Simulation summary

Task: estimate the r2SCAN meta-GGA result for an interstitial Mo atom in low-density a-SiO₂ (charge 0 e, most stable site in each amorphous cell, cell-averaged) (remark: this method missed its lab check; the glass is a bond-switching model).
Answer: shortest interatomic distance from Mo 1.98 Å

Q: What does r2SCAN meta-GGA give for molybdenum interstitial in amorphous Y₂O₃ (charge +4 e, most stable site in each amorphous cell, cell-averaged) (remark: this method missed its lab check; a learned potential made the glass)?
A: The shortest interatomic distance from Mo is 1.90 Å.